At the HSE06 level, Ga on Mg's site next to interstitial H in MgO (Fm-3m) (charge -1, spin 1/2, about C3v symmetry, nucleus: H with 1 Ga at 1.61 Å and 3 Mg at 1.84 Å, part of the defect, 1.61 Å from the atom with the most spin) (remark: this charge is never the stable one) shows a ¹H isotropic hyperfine coupling constant of 196 MHz, a ¹H anisotropic hyperfine constant b (A∥ = a + 2b) of 1.45 MHz, a ∫(ρ↑ − ρ↓) dV over the atom's Voronoi cell of 0.097 electrons, a l = 0 projected spin population in the atom's PAW sphere of 0.049 electrons and a local p-channel spin population (PAW-sphere projection) of 0.001 electrons.

At the harmonic transition-state theory on rev-vdW-DF2 level, the reaction SiHCl3* → SiHCl2* + Cl* on Si-terminated Mo3Si(110) precovered with 5.9 I per nm² (1.35 nm² cell) (remark: this method missed its lab check on clean surfaces' barriers; an adsorbed state may be short-lived; the layer rearranges into a higher form than its reference, and a lower one may exist; only an estimate, as no saddle converged) shows a log10 of the reverse rate constant in s⁻¹ at 300 °C, per site at unit coverages of 9.7.

According to r2SCAN, an O atom (neighbours In at 2.11 Å (which has 5 O), In at 2.13 Å (6 O), In at 2.24 Å (5 O), In at 2.45 Å (7 O); 2.63 Å from the defect) at interstitial H (charge -1; as H on metal; nearest metals Zn at 1.6 Å, In at 2.0 Å, In at 2.7 Å, Ga at 3.1 Å and In at 3.4 Å) in a-In–Ga–Zn–O with cation ratio In:Ga:Zn = 3:1:1 (remark: not checked against measurements; a learned potential made the glass; usually not the lowest form at this charge; without the cell's charged background, about 0.2 eV higher per unit of positive charge; with the core hole its sign may differ) has an O 1s binding energy shift without final-state effects, relative to the O average in the defect-free film of -0.20 eV and a change in the atom's initial-state O 1s binding energy on introducing the defect of -0.61 eV.

According to transition-state theory with Eckart tunneling on ωB97M-V//ωB97X-D3(BJ), the gas-phase insertion Ti(CH3)2Cp2 + SiCl2 → Ti(SiCl2CH3)(CH3)Cp2 (remark: this method missed its lab check on rates; overstated, as the saddle lies below the reactants; may be far slower at low pressure) has a base-10 logarithm of the limiting high-pressure rate constant k∞ in cm³ molecule⁻¹ s⁻¹ at 100 °C of -13.7, a base-10 logarithm of the limiting high-pressure rate constant k∞ in cm³ molecule⁻¹ s⁻¹ at 200 °C of -14.1, a base-10 logarithm of the limiting high-pressure rate constant k∞ in cm³ molecule⁻¹ s⁻¹ at 300 °C of -14.3 and a base-10 logarithm of the limiting high-pressure rate constant k∞ in cm³ molecule⁻¹ s⁻¹ at 400 °C of -14.4.

At the ωB97M-V/SMD//B3LYP-D4 with 12 explicit outer waters plus a DLPNO-CCSD(T) correction found without them level, the reaction [Al(C2H4NO2)2(H2O)2]⁺ + C2H4NO2⁻ ⇌ [Al(C2H4NO2)3] + 2 H2O in aqueous solution (ligand, in any protonation state: glycinate) (remark: the same calculation in ωB97M-V/SMD missed its lab check; the method's mean absolute error on like measurements is 2.3 log units) shows a log10 of the association constant at 25 °C of 3.8.

At the PBEsol on r2SCAN geometries level, Mo impurity in cubic AuAl2 (Fm-3m) (chemical-potential range limited by precipitation of the pure elements or by vacancies forming spontaneously, without other compounds as competing phases) (remark: the same calculation in r2SCAN missed its lab check; a moment differs between the k-meshes; may not be converged with the cell's size; this route is in doubt) shows an equilibrium activation energy for diffusion by the Al vacancy mechanism, relative to its most stable site (Au-rich limit) of 2.46 eV and an equilibrium Ea for Al-vacancy-assisted diffusion from the ground-state site, Al-rich of 4.02 eV.

At the r2SCAN+rVV10 level, yttrium-doped HfO2 in the polar Pca2_1 phase, Y on 6.25% of cation sites with compensating V_O on 1.56% of O sites (Hf30Y2O63 SQS (one configuration), (001) film strained biaxially by -3%, collective polarization reversal, o-t-o path) shows a mean distance moved by the anions relative to the cations of 0.568 Å and an average dynamical charge per anion along the switching path of -2.05 e.

According to r2SCAN+rVV10, a free-standing (10-10) film of 3 cation layers cut from α (corundum, R-3c) Ga2O3 (indexed on a 5.0 × 5.0 × 13.4 Å cell, bare) (remark: not checked against measurements; the film left that phase as it relaxed, and what it became depends on the search) has a ⟨M–O⟩ bond length of 2-coordinated O at the higher-vacuum-level termination of 1.79 Å, a Bader charge averaged over O atoms bound to 2 cations on the face of higher vacuum level of -1.22 e, a ⟨M–O⟩ bond length of 3-coordinated O at the higher-vacuum-level termination of 1.95 Å and a Bader charge averaged over O atoms bound to 3 cations on the face of higher vacuum level of -1.25 e.

According to DD-PBE0 on HSE06 geometries, Mg on Hf's site next to a vacancy of O in HfZrO4 (Pc) (polar orthorhombic phase, Hf and Zr in alternate (001) planes, charge -1, spin 1/2, on the O site with 2 Hf and 1 Zr at a mean 2.11 Å, about C1 symmetry) has a total spin-up minus spin-down population of the Hf atoms of 0.19 electrons, a total spin-up minus spin-down population of the Mg atoms of 0.11 electrons, a total spin-up minus spin-down population of the O atoms of 0.36 electrons and a total spin-up minus spin-down population of the Zr atoms of 0.33 electrons.

At the PBEsol ΔSCF on r2SCAN+rVV10 geometries level, a Si atom (in H8NSi3; bonded to 2 H and N, and to Cl of the surface) of reacted trisilylamine (split into ClH8NSi3 (with Cl from the slab, with no bond to the surface) and H (on Ge)) on dimerized (100) surface of Si0.5Ge0.5 with (2×1) periodicity and one chlorine atom adsorbed on each dimer atom (surface concentration Γ = 0.82 nm⁻²) (remark: not checked against measurements; one random arrangement of the alloy; other products may be lower) shows a Si 2p3/2 binding energy shift relative to Si bonded to 3 H and N in gas-phase SiH3(NSi2H6) of -0.07 eV.

At the binary-encounter-Bethe (BEB) theory on G0W0 levels//ωB97X-D3(BJ) level, gaseous NiOBr (name: bromooxonickel) (remark: not checked against measurements) shows a ⟨σ_ion v⟩ for Maxwellian electrons at kT_e = 2 eV of 2.2e-16 m³/s, a ⟨σ_ion v⟩ for Maxwellian electrons at kT_e = 3 eV of 1.9e-15 m³/s, a ⟨σ_ion v⟩ for Maxwellian electrons at kT_e = 5 eV of 1.2e-14 m³/s and a ⟨σ_ion v⟩ for Maxwellian electrons at kT_e = 10 eV of 6.2e-14 m³/s.

According to r2SCAN+rVV10, rock salt ZnO with Co on 8.33% of the cation sites (stress-free, one quasi-random Zn44Co4O48 cell) has a Bader charge of Zn (average) of 1.34 e, a Bader charge of Co (average) of 1.32 e and a Bader charge of O (average) of -1.34 e.